First-principles data

formula	space group	system	method	remark	total formation energy of the relaxed residual defects [eV]
tungsten diselenide (WSe2)	-	lattice W atom given an initial recoil energy, 2H polytype, bonded to 6 Se, 150-atom cell at 0 K, at r2SCAN+rVV10's lattice, kicked along [-1 0.52 0.48 0.11], 36° from pointing at a bonded neighbour, on a line that passes 0.9 Å from the W atom 3.2 Å ahead, one trajectory after a recoil of 51.4 eV	DFT (r2SCAN)	not checked against measurements	6.86
boron nitride (BN)	-	lattice N atom given an initial recoil energy, hexagonal BN structure, bonded to 3 B, 192-atom cell at 0 K, at r2SCAN+rVV10's lattice, kicked along [-0.1 -0.52 0.62 1], 77° from pointing at a bonded neighbour, on a line that passes 1.2 Å from the B atom 3.0 Å ahead, one trajectory after a recoil of 24.8 eV	DFT (r2SCAN)	not checked against measurements	9.35
tungsten disulfide (WS2)	-	lattice S atom given an initial recoil energy, 2H polytype, bonded to 3 W, 150-atom cell at 0 K, at r2SCAN+rVV10's lattice, kicked about 3° off [000-1], 128° from pointing at a bonded neighbour, on a line that passes 0.2 Å from the W atom 4.7 Å ahead, one trajectory after a recoil of 9.09 eV	RPBE on r2SCAN geometries	not checked against measurements	6.21
gallium phosphide (GaP)	F-43m	lattice Ga atom given an initial recoil energy, bonded to 4 P, 144-atom cell at 0 K, kicked along [0.27 -0.77 1], 48° from pointing at a bonded neighbour, on a line that passes 0.9 Å from the Ga atom 3.8 Å ahead, one trajectory after a recoil of 13.1 eV	HSE06 on r2SCAN geometries	not checked against measurements	6.54